When mercury indium zirconium chloride (Hg$_2$In$_2$ZrCl$_6$) in C2/m is calculated with r2SCAN+rVV10, the V$_{zz}$ at the Hg nucleus is 2.16 ×10²¹ V/m², the η$_Q$(Hg) is 0.14, the magnitude of C$_Q$(Hg) is 20.2 MHz and the maximum mercury nuclear quadrupole resonance (NQR) frequency is 10.2 MHz.
We ran r2SCAN on calcium gold aluminum silicide (CaAu$_2$AlSi) in I$\bar{4}$m2 and found that its V$_{zz}$ at the Au nucleus is 10.7 ×10²¹ V/m² and its η$_Q$(Au) is 0.18.
When potassium iridium oxide (K$_2$IrO$_4$) in C2/m is calculated with r2SCAN, the V$_{zz}$ at the Ir nucleus is 23.8 ×10²¹ V/m² and the η$_Q$(Ir) is 0.18.
When iron iridium oxide (FeIrO$_4$) in P2/c is calculated with r2SCAN+U, the V$_{zz}$ at the Ir nucleus is 7.98 ×10²¹ V/m², the η$_Q$(Ir) is 0.91, the magnitude of C$_Q$(Ir) is 158 MHz and the maximum iridium nuclear quadrupole resonance (NQR) frequency is 89.0 MHz.
We ran r2SCAN on magnesium iridium hydride (Mg$_2$IrH$_5$) in I4mm and found that its V$_{zz}$ at the Ir nucleus is -4.91 ×10²¹ V/m² and its η$_Q$(Ir) is 0.00.
We ran r2SCAN on hafnium iridium germanide (HfIrGe) in P$\bar{6}$2m and found that its V$_{zz}$ at the Hf nucleus is -4.89 ×10²¹ V/m², its η$_Q$(Hf) is 0.08, its magnitude of C$_Q$(Hf) is 399 MHz, its maximum hafnium nuclear quadrupole resonance (NQR) frequency is 85.4 MHz, its V$_{zz}$ at the Ir nucleus is -8.37 ×10²¹ V/m² and its η$_Q$(Ir) is 0.02.
When silver gold chloride (AgAuCl$_2$) in C2/m is calculated with r2SCAN+rVV10, the V$_{zz}$ at the Au nucleus is -36.6 ×10²¹ V/m², the η$_Q$(Au) is 0.06, the magnitude of C$_Q$(Au) is 485 MHz and the maximum gold nuclear quadrupole resonance (NQR) frequency is 242 MHz.
We ran r2SCAN on Ba$_8$IrPdAu$_2$ intermetallic in P2/m and found that its V$_{zz}$ at the Au nucleus is 8.01 ×10²¹ V/m², its η$_Q$(Au) is 0.48, its magnitude of C$_Q$(Au) is 106 MHz and its maximum gold nuclear quadrupole resonance (NQR) frequency is 54.9 MHz.
When Mg$_4$AuBi intermetallic in Pmc2$_1$ is calculated with r2SCAN, the V$_{zz}$ at the Au nucleus is -15.1 ×10²¹ V/m², the η$_Q$(Au) is 0.62, the magnitude of C$_Q$(Au) is 200 MHz and the maximum gold nuclear quadrupole resonance (NQR) frequency is 106 MHz.
We ran r2SCAN on AgAu$_2$Zn$_5$ intermetallic in I4/mmm and found that its V$_{zz}$ at the Au nucleus is -6.47 ×10²¹ V/m², its η$_Q$(Au) is 0.00, its magnitude of C$_Q$(Au) is 85.6 MHz and its maximum gold nuclear quadrupole resonance (NQR) frequency is 42.8 MHz.
We ran r2SCAN on LaZrPt intermetallic in P4/nmm and found that its V$_{zz}$ at the La nucleus is -1.77 ×10²¹ V/m², its magnitude of C$_Q$(La) is 8.83 MHz and its maximum lanthanum nuclear quadrupole resonance (NQR) frequency is 1.89 MHz.
We ran r2SCAN on iron osmium telluride (FeOsTe$_4$) in P2/m and found that its V$_{zz}$ at the Os nucleus is -11.6 ×10²¹ V/m², its η$_Q$(Os) is 0.39, its magnitude of C$_Q$(Os) is 241 MHz and its maximum osmium nuclear quadrupole resonance (NQR) frequency is 124 MHz.
We ran r2SCAN on SrPt$_4$Sn$_{12}$ intermetallic in Im$\bar{3}$ and found that its V$_{zz}$ at the Pt nucleus is 4.70 ×10²¹ V/m² and its η$_Q$(Pt) is 0.00.
We ran r2SCAN on Au$_2$InBi intermetallic in Pmmn and found that its V$_{zz}$ at the Au nucleus is -16.8 ×10²¹ V/m², its η$_Q$(Au) is 0.03, its magnitude of C$_Q$(Au) is 223 MHz and its maximum gold nuclear quadrupole resonance (NQR) frequency is 111 MHz.
When SrTiTaIr2 in I-4m2 is calculated with r2SCAN, the V$_{zz}$ at the Ir nucleus is -26.1 ×10²¹ V/m², the η$_Q$(Ir) is 0.25, the magnitude of C$_Q$(Ir) is 514 MHz and the maximum iridium nuclear quadrupole resonance (NQR) frequency is 260 MHz.
When BaAuCmSe$_3$ in Cmcm is calculated with r2SCAN+rVV10, the V$_{zz}$ at the Au nucleus is -8.85 ×10²¹ V/m² and the η$_Q$(Au) is 0.86.
When Ba$_4$IrAg$_2$ intermetallic in C2/m is calculated with r2SCAN, the V$_{zz}$ at the Ir nucleus is -7.57 ×10²¹ V/m², the η$_Q$(Ir) is 0.61, the magnitude of C$_Q$(Ir) is 149 MHz and the maximum iridium nuclear quadrupole resonance (NQR) frequency is 79.2 MHz.
When nickel gold fluoride (NiAuF$_5$) in C2/c is calculated with r2SCAN+U, the V$_{zz}$ at the Au nucleus is -27.2 ×10²¹ V/m² and the η$_Q$(Au) is 0.44.
We ran r2SCAN+U on copper mercury manganese oxide (CuHgMn$_2$O$_6$) in C2/m and found that its V$_{zz}$ at the Hg nucleus is -56.3 ×10²¹ V/m² and its η$_Q$(Hg) is 0.18.
We ran r2SCAN on lanthanum gold germanide (La$_3$AuGe$_3$) in Imm2 and found that its V$_{zz}$ at the Au nucleus is 30.3 ×10²¹ V/m², its η$_Q$(Au) is 0.13, its magnitude of C$_Q$(Au) is 401 MHz and its maximum gold nuclear quadrupole resonance (NQR) frequency is 201 MHz.
We ran r2SCAN on Zr2RhAu in P4/mmm and found that its V$_{zz}$ at the Au nucleus is -7.52 ×10²¹ V/m², its η$_Q$(Au) is 0.00, its magnitude of C$_Q$(Au) is 99.5 MHz and its maximum gold nuclear quadrupole resonance (NQR) frequency is 49.7 MHz.
When strontium platinum gallium germanide (SrPtGaGe$_2$) in I$\bar{4}$m2 is calculated with r2SCAN, the V$_{zz}$ at the Pt nucleus is -8.67 ×10²¹ V/m² and the η$_Q$(Pt) is 0.00.
When Pd$_6$PtCu$_5$ intermetallic in P2/m is calculated with r2SCAN, the V$_{zz}$ at the Pt nucleus is 1.31 ×10²¹ V/m² and the η$_Q$(Pt) is 0.09.
When lithium strontium mercury fluoride (LiSrHg$_2$F$_8$) in P$\bar{1}$ is calculated with r2SCAN, the V$_{zz}$ at the Hg nucleus is 14.9 ×10²¹ V/m², the η$_Q$(Hg) is 0.74, the magnitude of C$_Q$(Hg) is 139 MHz and the maximum mercury nuclear quadrupole resonance (NQR) frequency is 75.7 MHz.